First-principles data

PbLa₄Se₃ (space group I4/mmm); r2SCAN+rVV10; formation energy from the elements: -1.92 eV/atom
SrMn₂(PO₄)₂ (space group P-1); r2SCAN+U; formation energy from the elements: -2.71 eV/atom
CsGaP (space group C2/m); DFT-r2SCAN; formation energy from the elements: -0.49 eV/atom
MnSiF6 (space group R-3); r2SCAN+U; formation energy from the elements: -3.29 eV/atom
Al₄₈SnGe₁₁O₉₆ (space group C2/m); DFT-r2SCAN; formation energy from the elements: -2.95 eV/atom
Hf2TiO6 (space group Pbcn); DFT-HSE06; formation energy from the elements: -3.47 eV/atom
Cu₂Al₂Se₃S (space group C2); HSEsol; formation energy from the elements: -0.85 eV/atom
KTaWO6 (space group Ima2); r2SCAN+rVV10; formation energy from the elements: -2.71 eV/atom
Ce₂Ni₅C₃ (space group P4/mbm); DFT-r2SCAN; formation energy from the elements: -0.31 eV/atom
In₃GeO₆ (space group Cmc2₁); DFT-r2SCAN; formation energy from the elements: -1.67 eV/atom
CsSmCdTe₃ (space group Cmcm); HSE06+D3; formation energy from the elements: -1.28 eV/atom
Hf₃SiO₈ (space group P-43m); r2SCAN+rVV10; formation energy from the elements: -3.63 eV/atom
Sc₂Pt₂Sn (space group P4/mbm); DFT-r2SCAN; formation energy from the elements: -1.16 eV/atom
Zr₅BN₄ (space group C2/m); DFT-r2SCAN; formation energy from the elements: -1.71 eV/atom
ScNiSn (space group Pnma); DFT-r2SCAN; formation energy from the elements: -0.64 eV/atom
PtTl (space group P6₃/mmc); r2SCAN+rVV10; formation energy from the elements: -0.17 eV/atom
Cr₂ZrO₈ (space group P-3m1); r2SCAN+rVV10; formation energy from the elements: -2.29 eV/atom
lanthanum oxysulphate (La₂O₂(SO₄)) (space group C2/c); DFT-HSE06; formation energy from the elements: -2.84 eV/atom
potassium pyrotellurite (K₂Te₂O₅) (space group C2/c); DFT-r2SCAN; formation energy from the elements: -1.46 eV/atom
Ir₂Ga₅ (space group C2/c); DFT-r2SCAN; formation energy from the elements: -0.43 eV/atom
BaZnInPb₂ (space group I4mm); DFT-r2SCAN; formation energy from the elements: -0.43 eV/atom
Ca₂MgZn (space group Cmcm); DFT-r2SCAN; formation energy from the elements: -0.17 eV/atom
BeZnGe₂As₄ (space group I-4); r2SCAN+rVV10; formation energy from the elements: -0.22 eV/atom
PrSc15In16O48 (space group R3); r2SCANh; formation energy from the elements: -2.82 eV/atom